DFT results

Ca4RhAu3 (R-3m), (10-10) face, 4.3 Å film
functional: r²SCAN
work function: 2.6 eV